First-principles data

Q: What does DFT-PBEsol give for the (010) VTiSi₂ surface (Cmmm, No. 65) (8.4 Å film)?
A: The WF is 3.97 eV.

Task: estimate the DFT-r2SCAN result for a (10-10) film of AuCuSn2 (about 7 Å thick, with Sb for the outermost Sn).
Answer: WF 5.04 eV

Q: What does PBE+D3(BJ) give for a free-standing 2D crystal of tantalum ditelluride (TaTe₂) (P6₃mc, No. 186) (4 layers)?
A: The WF is 5.00 eV.

Task: estimate the DFT-PBEsol result for the (11-20) WTaN₂ surface (P3m1, No. 156) (9.1 Å film).
Answer: WF 4.25 eV

Q: What does DFT-r2SCAN give for the (100) PtRu surface (Pmn2₁, No. 31) (8.2 Å film)?
A: The WF is 4.96 eV.

Q: What does DFT (LDA) give for the (100) Ni₃Nb surface (Pmmn, No. 59) (6.3 Å film)?
A: The WF is 4.63 eV.

Task: estimate the DFT-r2SCAN result for the (010) Co₄ZrCaSi₄ surface (C2/m, No. 12) (5.7 Å film).
Answer: WF 4.24 eV

Q: What does rev-vdW-DF2 give for the (11-20) AlB2-type lutetium diboride surface (P6/mmm, No. 191) (11.3 Å film)?
A: The WF is 3.64 eV.

Q: What does DFT-r2SCAN give for the (010) surface of Pt3NiSi4 (P21/m) (5.3 Å film)?
A: The WF is 4.75 eV.

Task: estimate the r²SCAN+rVV10 result for the (100) Ti₂CSi surface (Pmn2₁, No. 31) (4.5 Å film).
Answer: WF 3.98 eV

Experimentally, TaN (phase not stated) has a work function of 4.3 eV (film, approximate, gate metal).
Q: What does DFT-PBE give for the (11-20) surface of theta-TaN (P-6m2) (4.4 Å film)?
A: The WF is 4.17 eV.

Task: estimate the rev-vdW-DF2 result for the (100) surface of IrPt (C2/m) (13.5 Å film).
Answer: WF 5.88 eV

Q: What does WC give for the (11-20) surface of TiRh (P-6m2) (8.6 Å film)?
A: The WF is 3.93 eV.

Task: estimate the DFT-r2SCAN result for an As dopant on a S site (site 1 of 3) in a sheet of Sn₂TaS₃Se₃ (1 in 9) (remark: doubtful).
Answer: WF 5.50 eV

Task: estimate the DFT-r2SCAN result for the (0001) surface of heazlewoodite (nickel subsulfide) (4.7 Å film).
Answer: WF 5.38 eV

Task: estimate the DFT-PBEsol result for the (001) CrB-type strontium monosilicide surface (Cmcm, No. 63) (8.1 Å film).
Answer: WF 2.99 eV

Q: What does DFT-PBE give for the (100) NiPtGe₂ surface (Pmn2₁, No. 31) (3.7 Å film)?
A: The WF is 4.90 eV.

Task: estimate the DFT (LDA) result for the (100) NbScSi₂ surface (Pmn2₁, No. 31) (5.5 Å film).
Answer: WF 3.82 eV

Task: estimate the DFT (LDA) result for the (100) AuSrSi₃ surface (I4mm, No. 107) (8.8 Å film).
Answer: WF 3.70 eV

Q: What does vdW-DF give for the (001) ZrSi2-type hafnium digermanide surface (7.5 Å film)?
A: The WF is 4.04 eV.

Q: What does DFT-PBE give for the (100) Al₄CuAu surface (I422, No. 97) (12.3 Å film)?
A: The WF is 4.42 eV.

Q: What does DFT-PBEsol give for the (001) surface of V3Si4As2 (C222) (6.4 Å film)?
A: The WF is 4.35 eV.

Q: What does DFT-PBEsol give for the (001) NbHf₂N₃ surface (Immm, No. 71) (4.7 Å film)?
A: The WF is 3.83 eV.

Task: estimate the DFT (LDA) result for the (110) In₂NiCo surface (P4/mmm, No. 123) (8.6 Å film).
Answer: WF 4.84 eV